Calculated properties

1. BAs:Se (F-43m, [Se] = 2.3×10²¹ cm⁻³, 6.25% of the As sublattice), regularly spaced neutral dopants, constrained to the pristine r2SCAN cell, no SO coupling: TASK on r2SCAN geometries (remark: not checked against measurements) E$_F$ − E$_C$ (undoped host with the same number of electrons in jellium) 0.468 eV
2. Ge(100)-(2×1), with one SH and one H on each dimer, and every SH on the same side of the row, etch step (*Ge)2(*GeH)Ge(SH) + HF(g) → (*Ge)2(*GeH)GeF + H2S(g) (HF replacing SH), at the Ge that starts bonded to S at 2.27, Ge at 2.45, Ge at 2.46 and Ge at 2.51 Å, whose 2.27 Å bond breaks, 1.28 nm² cell: RPBE//r2SCAN+rVV10 (remark: not checked against measurements) adsorption energy ΔE$_{ads}$ of the unreacted species (more negative = more strongly bound) -0.17 eV, E(separated products) − E(separated reactants) -0.02 eV, ΔE (separated reactants → adsorbed products) 0.30 eV, desorption energy of the gas-phase product -0.33 eV
3. a Si dangling bond (backed by three C) with N in place of the Si near the interface of SiO2 on 4H-SiC(11-20), 0.8 Å into the 4H-SiC from interface 2: TASK (remark: one site in one model; shallow levels aren't counted) favored charge state with the Fermi energy at the 4H-SiC VBM 1 e, thermodynamically stable charge state with the Fermi level at the 4H-SiC CBM -2 e
4. GeH$_4$ adsorbed on the clean Ti(0001) surface, coverage 0.84 per nm², reacted: split into GeH (on Ti) and 3 × H (on Ti), 3 Ge-H bonds opened: r2SCAN+rVV10 (remark: the slab's magnetism is unchecked; the slab's magnetism is probably much exaggerated) d$_{min}$(Ge_ads-Ti_surf) 2.56 Å, d$_{min}$(H_ads-Ti_surf) 1.96 Å
5. platinum (space group Fm-3m), Se_Pt at the (111) intrinsic stacking fault: PBEsol on r2SCAN geometries (remark: not checked against measurements; a lower structure may be missing) segregation energy at the site closest to the fault plane (negative = bound) -0.206 eV
6. α-Al$_2$O$_3$(0001) (hydroxylated, bridging OH: 15.3 nm⁻²), band of the rock of CH3 bonded to Si (the 2nd highest in wavenumber of 3 such; 2 modes per cell) at the reacting site before the step O-SiMe3* + AlMe3 → O-AlMe2* + SiMe4 (earlier: SiMe3(NMe2) binds at O-H and loses NMe2 as HNMe2), A$_{cell}$ = 1.4 nm²: rev-vdW-DF2 (remark: such values missed their lab check in r2SCAN+rVV10) intensity-weighted average harmonic wavenumber 744 cm⁻¹
7. initially bare GaAs(110), after adsorbing 11.8 Br per nm², removal of one surface atom as GaBr3(g), 1.35 nm² cell: RPBE//r2SCAN+rVV10 (remark: not checked against measurements; a rebuilt layer, which a real surface needn't reach; an upper bound) energy of removal at the most favourable site found, using surface ligands where any are needed -0.25 eV
8. hafnium silicate (space group I4$_1$/amd), vanadium dopant on a Hf site, charge -1, spin 1, about Cs symmetry, nucleus: Si with 4 O at 1.62 to 1.63 Å, 2.85 Å from the atom with the most spin: hybrid DFT (HSE06) (remark: the isotropic part lacks core polarization) ²⁹Si principal hyperfine coupling constant (smallest in magnitude) -0.15 MHz, ²⁹Si principal hyperfine coupling constant (intermediate in magnitude) -0.34 MHz, largest-magnitude principal component of A(²⁹Si) -2.25 MHz